First-principles data

| crystal | case | method | remark | result |
|---|---|---|---|---|
| hydroxylated (0001) slab of hexagonal La₂O₃ (OH coverage: 10.0 nm⁻²) | surface O atom (bonded to 2 La, and to Ta of the adsorbate; 0.1 Å below the adsorbate-free surface's top heavy atom) beside the adsorbed product of the step O-H* + Ta(NtBu)(NEt2)3 → O-Ta(NtBu)(NEt2)2* + HNEt2, adsorbate coverage of 0.83 per nm² | PBEsol ΔSCF on r2SCAN+rVV10 geometries | its lab check passed, but had no case like this; one of several forms of this termination; the surface is metastable, as it has a lower form; the substrate's O line converged slowly; the product may have lower forms; a little less sure, as it converged slowly | O 1s binding energy shift relative to the substrate peak 0.59 eV |
| bare NiSi(010), in the setting Pnma, whose b is the shortest axis | O atom (bonded to C and Al, and to Si of the surface) of intact adsorbed AlMe2(OiPr), coverage 0.44 per nm² | PBEsol ΔSCF on r2SCAN+rVV10 geometries | not checked against measurements; the thin slab distorts; the surface is metastable, as it has a lower form; at best metastable, as a reacted form is lower | core-level O 1s binding-energy shift (relative to O bonded to C and Al in gaseous AlMe2(OiPr), after adding the adsorbate-free surface's work function) 0.48 eV |
| amorphous SiO2 on amorphous InGaZnO4 (model 2) | O atom (bonded to 1 Zn at 1.93 Å and 2 In at 2.06 Å; 2.7 Å from the defect's centre; 2.8 Å into the amorphous InGaZnO4 from the interface) at a Ga vacancy with added H (charge -2; 1.1 Å into the amorphous InGaZnO4 from the interface) in a stack | r2SCAN ΔSCF on HSE06 geometries | atoms' shifts narrowly missed their lab check; one small model of the interface; includes a wider rearrangement of the stack; atoms move off their sites | O 1s binding energy shift with respect to the same atom without the defect -0.64 eV |
| SiO₂ on a 4H-SiC(11̄00) substrate | O atom (bonded to 3 Si at 1.75 to 1.80 Å; 4.4 Å from the defect's centre; 2.8 Å into the amorphous SiO2 from the interface) at an O vacancy (charge +2; 5.4 Å into the amorphous SiO2 from the interface) in a stack | r2SCAN ΔSCF on HSE06 geometries | atoms' shifts narrowly missed their lab check; one small model of the interface | O 1s binding energy shift with respect to the same atom without the defect 3.20 eV |
| amorphous indium zinc oxide with an atomic In:Zn ratio of 2:1 | O atom (neighbours In at 2.06 Å (which has 6 O), In at 2.09 Å (6 O), In at 2.12 Å (6 O); 3.69 Å from the defect) at an O vacancy holding one H (charge -1; as H on metal; the missing O was bonded to 2 In and 2 Zn; nearest metals Zn at 2.1 Å, Zn at 2.2 Å, In at 2.5 Å, In at 2.5 Å and In at 3.2 Å) | r2SCAN ΔSCF | not checked against measurements; a learned potential made the glass; the structure isn't a minimum in HSE06; it may ionize in a larger cell; metals trap two of the electrons, and in HSE06 such forms are almost never as stable as charge +1; includes a lasting rearrangement of the glass; without the cell's charged background, about 0.2 eV higher per unit of positive charge | core-electron binding energy shift ΔCEBE of O 1s from the O mean in the defect-free film -0.30 eV |
| clean Ir(111) | O atom (in C2CoNO3; bonded to N) of reacted Co(CO)3(NO) (split into C2CoNO3 (on Ir) and CO (on Ir)), adsorbate coverage of 0.98 per nm² | r2SCAN ΔSCF on r2SCAN+rVV10 geometries | not checked against measurements; other products may be lower | O 1s binding energy shift relative to O bonded to N in gas-phase Co(CO)₃(NO) (work function of the adsorbate-free surface added) -3.39 eV; O 1s BE shift, initial-state part (adsorbate-free surface WF added, reference: O bonded to N in gas-phase Co(CO)₃(NO)) -0.47 eV; O 1s BE shift due to final-state effects, referenced to O bound to N in Co(CO)₃(NO) vapor (WF of the adsorbate-free surface added to the BE) -2.92 eV |
| clean Cu(111) | O atom (in C4FeO4; bonded to C; one of 4 alike) of reacted Fe(CO)5 (split into C4FeO4 (on Cu) and CO (on Cu)), adsorbate coverage of 1.14 per nm² | PBEsol ΔSCF on r2SCAN+rVV10 geometries | not checked against measurements; other products may be lower | ΔEB(O 1s) + Φ(adsorbate-free surface), relative to the average over 5 O bonded to C in gaseous Fe(CO)₅ -3.49 eV |
| HfO₂/SiO₂ on s-Si₀.₇₅Ge₀.₂₅(001) (pseudomorphic to Si) | O atom (bonded to 2 Si at 1.61 to 1.63 Å with an angle of 159°; 2.3 Å from the defect's centre; 0.1 Å into the Si0.75Ge0.25 from the Si0.75Ge0.25/SiO2 interface at the channel's lower face) at a Si dangling bond (backed by two Ge and one O) with added S (charge 0; spin moment 1 μB; 0.8 Å into the amorphous SiO2 from the Si0.75Ge0.25/SiO2 interface at the channel's lower face) in a stack | r2SCAN ΔSCF on HSE06 geometries | atoms' shifts narrowly missed their lab check; one small model of the interface; the alloy is an ordered stand-in; the mean of any spin-split line; includes this model's interface dipole | O 1s core-level shift (CLS) referenced to the mean binding energy within the a-SiO₂ on the channel's upper side in the absence of the defect -1.79 eV |
| amorphous indium gallium oxide with an atomic In:Ga ratio of 2:1 | O atom (neighbours In at 2.15 Å (which has 5 O), In at 2.21 Å (5 O), In at 2.22 Å (5 O), In at 2.38 Å (6 O); 2.33 Å from the defect) at an O vacancy (charge 0; the missing O was bonded to 2 In and 1 Ga; nearest metals Ga at 1.6 Å, In at 2.0 Å, In at 2.6 Å, In at 3.1 Å and In at 3.4 Å) | LAK ΔSCF on r2SCAN geometries | not checked against measurements; a learned potential made the glass | core-electron binding energy shift ΔCEBE of O 1s from the O mean in the defect-free film 0.22 eV |
| amorphous indium gallium zinc oxide with an atomic ratio of In:Ga:Zn = 2:1:3 | O atom (neighbours Zn at 1.88 Å (which has 4 O), Zn at 1.91 Å (4 O), Zn at 1.93 Å (4 O); 2.98 Å from the defect) at an O vacancy (charge 0; the missing O was bonded to 2 In, 1 Ga and 1 Zn; nearest metals In at 2.3 Å, In at 2.4 Å, Zn at 2.5 Å, Ga at 3.0 Å and Zn at 3.2 Å) | HSE06 ΔSCF on r2SCAN geometries | not checked against measurements; a learned potential made the glass | core-electron binding energy shift ΔCEBE of O 1s from the O mean in the defect-free film -0.75 eV |
| a-Al₂O₃-coated a-InGa₃Zn₂O₈ | O atom (bonded to 1 S at 1.67 Å and 2 Al at 1.93 to 1.99 Å; bonded to the added S; 0.1 Å into the amorphous InGa3Zn2O8 from the interface) at an O vacancy with added S (charge +2; 1.4 Å into the amorphous InGa3Zn2O8 from the interface) in a stack | HSE06 ΔSCF | atoms' shifts narrowly missed their lab check; one small model of the interface; includes a wider rearrangement of the stack; an unsure alignment; atoms move off their sites | O 1s binding energy shift with respect to the same atom without the defect 2.72 eV |
| SiO₂(101) (α-cristobalite, single SiOH: 4.9 nm⁻²) | O atom (in C2H6ClO3Si; bonded to O and Si) of the adsorbed product of the step O-SiMe2Cl* + O3 → O-SiMeCl(OOOMe)* (earlier: SiMe2Cl2 binds at O-H and loses Cl as HCl), adsorbate coverage of 0.61 per nm² | PBEsol ΔSCF on r2SCAN+rVV10 geometries | not checked against measurements; the product may have lower forms; less sure, as electrons probably drifted into a level that the hole pulls down | O 1s core-level shift with respect to O bound to another O in gaseous O₃ -3.02 eV |
| argutite (GeO₂) | Sb_Ge-V_Ge, charge -3, atom: O with 1 Ge at 1.77 Å and 1 Sb at 1.86 Å, 1.9 Å from the defect | PBEsol ΔSCF on r2SCAN geometries | such values missed their lab check | ΔEB(O 1s) relative to the perfect crystal -2.03 eV |
| TiN(001)/a-SiO₂/TiN(001) MIM structure with 1.7 added oxygen atoms per nm² | O atom (bonded to 1 Si at 1.61 Å and 1 Ti at 1.89 Å with an angle of 116°; 4.2 Å from the defect's centre; 1.9 Å into the amorphous SiO2 from the electrode's outer plane) at La on Si's site (2.9 Å into the amorphous SiO2 from the electrode's outer plane) in a stack | PBEsol ΔSCF on r2SCAN geometries | atoms' shifts narrowly missed their lab check; one small model of the interface; atoms move off their sites | O 1s binding energy shift with respect to the same atom without the defect -2.56 eV; O 1s initial-state shift referenced to the same atom without the defect -1.78 eV; final-state contribution to the O 1s core-level shift relative to the same atom without the defect -0.78 eV |
| amorphous In-Ga-Zn oxide (In:Ga:Zn = 3:1:2) | O atom (neighbours Ga at 1.94 Å (which has 4 O), In at 2.22 Å (5 O), In at 2.22 Å (5 O), In at 2.30 Å (6 O); 1.67 Å from the defect) at an O vacancy (charge +2; the missing O was bonded to 2 In, 1 Ga and 1 Zn; nearest metals In at 2.0 Å, Ga at 2.1 Å, In at 2.6 Å, Zn at 2.8 Å and Zn at 3.2 Å) | LAK ΔSCF on r2SCAN geometries | not checked against measurements; a learned potential made the glass; includes a lasting rearrangement of the glass; without the cell's charged background, about 0.2 eV higher per unit of positive charge | core-electron binding energy shift ΔCEBE of O 1s from the O mean in the defect-free film 0.81 eV |
| TiN(111)/a-HfO₂/TiN(111) MIM structure with 5.2 added oxygen atoms per nm² | O atom (bonded to 2 Hf at 2.19 to 2.29 Å and 3 Ti at 2.21 to 2.38 Å; 1.4 Å outside the electrode's outer plane) in a stack | LAK ΔSCF on r2SCAN geometries | atoms' shifts narrowly missed their lab check; one small model of the interface; the stack has a lower, rebuilt form; the shift's zero is unsure by a few tenths of an eV | core-level shift (CLS) of O 1s from its mean binding energy in amorphous HfO₂ between 3 and 5.5 Å from the metal -0.18 eV |